Within r2SCAN, Mn8N [No. 139] is found to have a N local moment of 0.05 Bohr magnetons.

Within r2SCAN, PdCo5 [No. 65] is found to have a Pd local moment of 0.27 Bohr magnetons.